Ti$_{4}$TaZn$_{3}$ (P4/mmm)
functional: r2SCAN
principal EFG component V$_{zz}$ at the Ta site: 15.5 ×10²¹ V/m²
asymmetry parameter of the electric field gradient at Ta: 0.00
unsigned quadrupole coupling constant (QCC) of Ta: 1187 MHz
highest-frequency Ta NQR line: 254 MHz

NiTa$_{3}$S$_{6}$ (P6$_{3}$22)
functional: r2SCAN
d ln M/d ln V: 0.39
incompressibility K: 88.4 GPa

La3Rh2Au4 (C2/m)
functional: r2SCAN
electron occupation of the 5d subshell per gold atom: 9.6
mean energy of the filled gold 5d states measured from the Fermi level: -4.68 eV

Y$_{2}$Rh$_{3}$GaSi$_{4}$ (P$\bar{4}$m2)
functional: r2SCAN
real part of the dielectric function at 633 nm: -2.3
imaginary part of the dielectric constant at a wavelength of 633 nm: 12

CoPt$_{2}$Ge$_{4}$ (C2/m)
functional: r2SCAN
formation energy: -0.3 eV/atom

KAgCoCl5 (C2/c)
functional: r2SCAN+U+rVV10
calculated bandgap energy: 0.3 eV

Ag3NiBr2F6 (C2/m)
functional: r2SCAN+U
electron occupation of the 4d subshell per silver atom: 9.6
mean energy of the filled silver 4d states measured from the Fermi level: -2.90 eV
electron occupation of the 3d subshell per nickel atom: 7.9
mean energy of the filled nickel 3d states measured from the Fermi level: -3.91 eV
electron occupation of the 4p subshell per bromine atom: 5.2
mean energy of the filled bromine 4p states measured from the Fermi level: -2.74 eV

BeCdSi$_{2}$P$_{4}$ (I$\bar{4}$)
functional: r2SCAN shifted to the HSE06 gap
n$_{⊥c}$ (λ = 589 nm): 3.30
refractive index at 589 nm for light polarized along c: 3.35